Calculated properties

Compound; Symmetry; Case; Method; Remark; Result
β-gallium sesquioxide; -; In_Ga–Sn_Ga, charge +1, on the Ga site with 6 O at 1.94 to 2.07 Å, atom: Sn with 6 O at 2.01 to 2.11 Å, part of the defect; r²SCAN ΔSCF; such values missed their lab check, which had only other elements; "core-level Sn 3d binding-energy shift (relative to Sn on Ga's site at charge +1) 0.01 eV; initial-state part of the Sn 3d shift (relative to Sn on Ga's site at charge +1) 0.01 eV; final-state (screening) part of the Sn 3d shift (relative to Sn on Ga's site at charge +1) 0.00 eV"
monoclinic HfO2; P21/c; S on O's site next to Sn on Hf's site, charge 0, on the O site with 3 Hf at 2.04 to 2.14 Å, atom: Sn with 5 O at 2.01 to 2.20 Å and 1 S at 2.31 Å, part of the defect; r²SCAN ΔSCF; such values missed their lab check, which had only other elements; "core-level Sn 3d binding-energy shift (relative to Sn on Hf's site at charge 0) -0.23 eV; initial-state part of the Sn 3d shift (relative to Sn on Hf's site at charge 0) -0.07 eV; final-state (screening) part of the Sn 3d shift (relative to Sn on Hf's site at charge 0) -0.16 eV"